Simulation summary

[rev-vdW-DF2] atomic I adsorbed on Ru(0001) precovered with 1.3 PhEt per nm², 1.59 nm² cell, PhEt: ethylbenzene: d_min(I–Ru), adsorbate I to surface Ru = 2.72 Å